LAK on r2SCAN geometries predicts that an O atom (bonded to 2 In and 1 Zn; 2.90 Å from the defect) (the higher in coupling of 2 such) at an O vacancy (charge 0; the missing O was bonded to 1 In, 2 Ga and 1 Zn; nearest metals In at 1.2 Å, Ga at 1.7 Å, Ga at 2.3 Å, Zn at 2.6 Å and In at 3.6 Å) in amorphous InGaZnO4 cooled from the melt at 270 K/ps (remark: such values missed their lab check; a learned potential made the glass) has a C_Q(¹⁷O) of 5.80 MHz.
HSE06 on r2SCAN geometries predicts that an O atom (bonded to 3 In and 1 Zn; 3.35 Å from the defect) at interstitial H (charge +1; as a hydroxyl; nearest metals In at 2.6 Å, Zn at 2.6 Å, In at 2.6 Å, In at 2.6 Å and In at 2.7 Å) in amorphous phase of In-Ga-Zn-O with 5:1:3 cation stoichiometry (remark: such values missed their lab check; a learned potential made the glass; the sign means little, as η is near 1) has a C_Q(¹⁷O) of 1.46 MHz.
HSE06 on r2SCAN geometries predicts that an O atom (bonded to 1 In and 3 Ga; 2.74 Å from the defect) at interstitial H (charge -1; as a hydroxyl; nearest metals Ga at 2.4 Å, Ga at 2.4 Å, Ga at 2.6 Å, In at 2.9 Å and In at 3.1 Å) in amorphous indium gallium oxide with an atomic In:Ga ratio of 1:1 (remark: such values missed their lab check; a learned potential made the glass; it may ionize in a larger cell; metals trap two of the electrons, and in HSE06 such forms are almost never as stable as charge +1; includes a lasting rearrangement of the glass) has a C_Q(¹⁷O) of -3.47 MHz.
r2SCAN predicts that an O atom (bonded to 4 In; 3.20 Å from the defect) at an O vacancy holding one H (charge -1; as H on metal; the missing O was bonded to 3 In and 1 Zn; nearest metals Zn at 1.6 Å, In at 2.1 Å, In at 2.2 Å, In at 3.6 Å and In at 3.7 Å) in amorphous In-Ga-Zn oxide (In:Ga:Zn = 4:1:1) (remark: such values missed their lab check; a learned potential made the glass; it may ionize in a larger cell; metals trap two of the electrons, and in HSE06 such forms are almost never as stable as charge +1; includes a lasting rearrangement of the glass) has a C_Q(¹⁷O) of -2.76 MHz and an EFG asymmetry parameter η of 0.65.